According to HSE06, oxygen vacancy in amorphous In–Ga–Zn–O (In:Ga:Zn = 1:1:4) (model 5 (156 atoms/cell), Fermi level at E$_{C}$, reservoir ½O$_{2}$) (remark: a learned potential made the glass; not checked against measurements; corrected for the glass's own relaxation) has an E$_{f}$ + E$_{m}$ (lowest formation energy, long-range migration barrier), q = +2 of 3.65 eV.

At the HSE06 level, charge-compensated Er-doped tetragonal Hf$_{0.5}$Zr$_{0.5}$O$_{2}$ (P42/nmc) with Er on 18.8% of cation sites and vacancies on 4.69% of O sites (fully relaxed, single Hf$_{13}$Zr$_{13}$Er$_{6}$O$_{61}$ SQS) (remark: not checked against measurements; the tetragonal cell is distorted, and is tetragonal only on average; nearer to cubic than to tetragonal; 4f levels left out) shows a calculated energy band gap (counting any defect levels) of 5.60 eV.